K2GeTe3O12 [R-3m]
functional: r2SCAN
enthalpy of formation: -1.42 eV per atom

MoSeS [P-3m1]
functional: r²SCAN+D4
net spin moment: 0.00 μB per atom

Ta2MoN2 [P4/nmm]
functional: r2SCAN
ρ: 13.84 g cm⁻³
decomposition energy (negative if stable): 136 meV atom⁻¹
atomization energy per atom: 7.18 eV per atom
DOS at the Fermi level: 0.32 per eV per atom

W2C [P-31m], dilute Ga solute
functional: r2SCAN
enthalpy of dissolution per Ga atom: 1.63 eV
dissolution energy of gallium at saturation: 1.74 eV
Ga solute misfit volume ΔV: 0.1 Å^3

Pd2CuH2 [I4/mmm]
functional: r2SCAN
volume per atom: 9.6 Å^3/atom

NaBaBO3 [C2/m]
functional: r²SCAN (on a learned potential's structures, which DFT didn't relax again where its forces were small, with any size correction from that potential's own relaxations)
lowest energy barrier for long-range migration of interstitial Cu: 0.52 eV

Ba2Ca2(PO4)2(SeO3) [P2_1/c]
functional: r2SCAN
net spin moment: 0.00 μB per atom

La2Pd3Cd [Pnma], (114) surface
functional: r2SCAN
electron work function: 3.33 eV

Cu2MgSiSe2S2 [Pmn2_1], (010)-oriented surface
functional: r²SCAN+rVV10
semilocal IP: 5.20 eV
EA (semi-local DFT): 3.31 eV

MgRhBi2 [P-3m1]
functional: r2SCAN
bulk modulus: 69 GPa

SrPb3S4 [R-3m]
functional: HSE06
computed direct gap E_g^dir: 1.43 eV

Li2HgSBr2 [Cmc2_1]
functional: HSE06+D3
volume per atom: 24.0 Å^3/atom